Calculated properties

| Formula | Space group | Method | Formation energy per atom [eV per atom] |
|---|---|---|---|
| SrC3 | C2/m, no. 12 | r2SCAN+rVV10 | -0.07 |
| Cs3PrN2 | P-42_1m, no. 113 | r²SCAN | -0.46 |
| BiMnRhSe4 | Pnma | r2SCAN+rVV10 | -0.56 |
| Ag2CuSeO4 | Fmmm, no. 69 | r2SCAN+rVV10 | -0.35 |